DFT results

NbW3S3Se5 [P3m1] by r2SCAN+D3(BJ) → ρ 7.918 g cm⁻³, mean nearest-neighbour (NN) spacing 2.495 angstrom, unit-cell edge length a 3.283 angstrom, unit-cell parameter c 25.51 angstrom, mean bond length between the Nb site and its 6 nearest neighbours 2.562 angstrom
PbZn<sub>6</sub>Te<sub>7</sub> [R3m] by GGA-PBEsol → ρ 5.918 g cm⁻³, mean nearest-neighbour (NN) spacing 2.659 angstrom, unit-cell edge length a 4.312 angstrom, unit-cell parameter c 78.01 angstrom, mean bond length between the Zn site and its 4 nearest neighbours 2.635 angstrom
HfNb3C2P2 [P3m1] by r²SCAN → ρ 8.073 g cm⁻³, mean nearest-neighbour (NN) spacing 2.329 angstrom, unit-cell edge length a 3.325 angstrom, unit-cell parameter c 11.67 angstrom, mean bond length between the Hf site and its 3 nearest neighbours 2.271 angstrom
Fe2AgMg3 [P4/mmm] by GGA-PBEsol → ρ 5.188 g cm⁻³, mean nearest-neighbour (NN) spacing 2.752 angstrom, unit-cell edge length a 2.815 angstrom, unit-cell parameter c 11.81 angstrom, d<sub>avg</sub> (Mg site to first-shell neighbours) 2.849 angstrom
NbReSe<sub>4</sub> [Pm] by r2SCAN+D3(BJ) → ρ 7.920 g cm⁻³, mean nearest-neighbour (NN) spacing 2.523 angstrom, unit-cell edge length a 5.762 angstrom, b-axis lattice constant 3.329 angstrom, unit-cell parameter c 6.795 angstrom, conventional unit-cell parameter β 106.9 °
CdCu<sub>2</sub>I<sub>4</sub> [I-42m] by HSE → ρ 5.171 g cm⁻³, mean nearest-neighbour (NN) spacing 2.672 angstrom, unit-cell edge length a 6.176 angstrom, unit-cell parameter c 12.58 angstrom, mean bond length between the Cd site and its 4 nearest neighbours 2.820 angstrom
Hf<sub>2</sub>Ni<sub>4</sub>ZnGa [P312] by r²SCAN → ρ 10.76 g cm⁻³, mean nearest-neighbour (NN) spacing 2.486 angstrom, unit-cell edge length a 6.997 angstrom, unit-cell parameter c 7.935 angstrom
HfSc<sub>3</sub>Ru<sub>6</sub>Ni<sub>2</sub> [R3m] by r²SCAN → ρ 9.257 g cm⁻³, mean nearest-neighbour (NN) spacing 2.673 angstrom, unit-cell edge length a 5.104 angstrom, unit-cell parameter c 24.74 angstrom, mean bond length between the Hf site and its 16 nearest neighbours 3.012 angstrom
TiNiSi<sub>3</sub> [Cmmm] by r²SCAN → ρ 4.483 g cm⁻³, mean nearest-neighbour (NN) spacing 2.281 angstrom, unit-cell edge length a 3.825 angstrom, b-axis lattice constant 20.09 angstrom, unit-cell parameter c 3.679 angstrom, mean bond length between the Ti site and its 14 nearest neighbours 2.894 angstrom
HfZrMg<sub>4</sub> [Immm] by r²SCAN → ρ 4.656 g cm⁻³, mean nearest-neighbour (NN) spacing 2.932 angstrom, unit-cell edge length a 4.976 angstrom, b-axis lattice constant 6.098 angstrom, unit-cell parameter c 8.626 angstrom, mean bond length between the Mg site and its 3 nearest neighbours 2.874 angstrom
BaV<sub>4</sub>O<sub>9</sub> [Pmmn] by r²SCAN → ρ 4.808 g cm⁻³, mean nearest-neighbour (NN) spacing 1.881 angstrom, unit-cell edge length a 3.759 angstrom, b-axis lattice constant 14.32 angstrom, unit-cell parameter c 6.224 angstrom, mean bond length between the V site and its 6 nearest neighbours 1.940 angstrom
NbMo<sub>5</sub> [Cmmm] by r²SCAN → ρ 9.917 g cm⁻³, mean nearest-neighbour (NN) spacing 2.737 angstrom, unit-cell edge length a 4.492 angstrom, b-axis lattice constant 9.533 angstrom, unit-cell parameter c 4.479 angstrom, mean bond length between the Nb site and its 8 nearest neighbours 2.758 angstrom
W5S8 [C2/m] by r²SCAN → ρ 8.693 g cm⁻³, mean nearest-neighbour (NN) spacing 2.391 angstrom, unit-cell edge length a 11.35 angstrom, b-axis lattice constant 6.874 angstrom, unit-cell parameter c 7.999 angstrom, conventional unit-cell parameter β 134.0 °
AgSn [P4mm] by r²SCAN → ρ 8.556 g cm⁻³, mean nearest-neighbour (NN) spacing 2.969 angstrom, unit-cell edge length a 3.341 angstrom, unit-cell parameter c 11.82 angstrom, d<sub>min</sub>(Sn–any atom) 2.986 angstrom
B2 zinc oxide by r²SCAN → ρ 7.247 g cm⁻³, mean nearest-neighbour (NN) spacing 2.296 angstrom, unit-cell edge length a 2.652 angstrom, mean bond length between the Zn site and its 8 nearest neighbours 2.296 angstrom; vs measured: ZnO (hexagonal (6mm), P63mc): density 5.68 g/cm³ (single crystal)
InAg<sub>2</sub>Sb [P4/mmm] by r²SCAN → ρ 7.908 g cm⁻³, mean nearest-neighbour (NN) spacing 2.860 angstrom, unit-cell edge length a 4.045 angstrom, unit-cell parameter c 5.804 angstrom, mean bond length between the Ag site and its 6 nearest neighbours 2.874 angstrom
NpMn<sub>2</sub>Ge<sub>2</sub> [I4/mmm] by GGA-PBEsol (remark: not the ground state) → ρ 10.28 g cm⁻³, mean nearest-neighbour (NN) spacing 2.511 angstrom, unit-cell edge length a 3.849 angstrom, unit-cell parameter c 10.73 angstrom, mean bond length between the Mn site and its 4 nearest neighbours 2.387 angstrom
MnPt<sub>5</sub> [Amm2] by GGA-PBEsol → ρ 19.28 g cm⁻³, mean nearest-neighbour (NN) spacing 2.732 angstrom, unit-cell edge length a 4.542 angstrom, b-axis lattice constant 8.201 angstrom, unit-cell parameter c 4.765 angstrom, mean bond length between the Pt site and its 12 nearest neighbours 2.755 angstrom
Ti<sub>3</sub>NbN<sub>2</sub> [Imma] by GGA-PBEsol → ρ 5.920 g cm⁻³, mean nearest-neighbour (NN) spacing 2.064 angstrom, unit-cell edge length a 6.055 angstrom, b-axis lattice constant 6.939 angstrom, unit-cell parameter c 7.064 angstrom, mean bond length between the Nb site and its 3 nearest neighbours 2.110 angstrom
Zr<sub>2</sub>Nb<sub>5</sub> [I4/mmm] by r²SCAN → ρ 7.888 g cm⁻³, mean nearest-neighbour (NN) spacing 2.878 angstrom, unit-cell edge length a 3.337 angstrom, unit-cell parameter c 24.46 angstrom, mean bond length between the Zr site and its 8 nearest neighbours 3.093 angstrom
Ba3CaTe2Se2 [Ima2] by HSE → ρ 4.823 g cm⁻³, mean nearest-neighbour (NN) spacing 3.248 angstrom, unit-cell edge length a 9.451 angstrom, b-axis lattice constant 13.35 angstrom, unit-cell parameter c 9.443 angstrom
silver hexafluoroantimonate [Fm-3m] by r²SCAN → ρ 3.576 g cm⁻³, mean nearest-neighbour (NN) spacing 1.964 angstrom, unit-cell edge length a 8.610 angstrom; vs measured: AgSbF6 (KSbF6 type, cubic, Ia-3): density 4.75 g/cm³ (pycnometry)
MnRh2Ge4 [P4/mmm] by r²SCAN → ρ 8.831 g cm⁻³, mean nearest-neighbour (NN) spacing 2.559 angstrom, unit-cell edge length a 4.230 angstrom, unit-cell parameter c 5.793 angstrom, mean bond length between the Ge site and its 12 nearest neighbours 2.763 angstrom
Sn<sub>2</sub>Pb<sub>2</sub>SSe<sub>3</sub> [P3m1] by HSE → ρ 5.549 g cm⁻³, mean nearest-neighbour (NN) spacing 2.844 angstrom, unit-cell edge length a 5.092 angstrom, unit-cell parameter c 12.27 angstrom, mean bond length between the Sn site and its 4 nearest neighbours 2.904 angstrom